DFT results

Formula; Space group; Case; Functional; Remark; Result; experiment
Mg3 Rh4 Ti1; R3̄m; -; r²SCAN; -; mean atomic volume 14.6 Å³ per atom; -
ullmannite NiSbS; -; -; r²SCAN; -; lattice parameter a 5.930 Å; a = 5.9 Å (pyrite-like)
Bi2 Br9 Cs2 I3 Sn2; P1; -; r²SCAN; doubtful: it includes the strain energy of another functional's geometry; formation energy -1.17 eV/atom; -
KCaBiI6; P312; (11-20) surface, 7.9 Å film; HSE12s; -; valence band maximum below the vacuum level 7.01 eV; -
As1 Ga1 Na1; C2/m; (001) surface, 21.3-Å-thick slab; GGA-PBEsol; -; E_vac − E_CBM 2.62 eV; -
double perovskite Sr₂YSbO₆; -; (010) surface, 8.8-Å-thick slab; r²SCAN; -; surface energy per unit area 1.36 J m-2; -
Nb1 Te6 Ti2; C2/m; -; MS-PBEl; -; D(E) averaged from about 0.4 eV below to about 0.4 eV above EF 0.542 states/eV per atom; -
Cu3 Sn1; P6₃/mmc; Al replacing Cu, 1 out of 18; GGA-PBEsol; -; D(E) averaged from about 0.4 eV below to about 0.4 eV above EF 0.242 states/eV per atom; -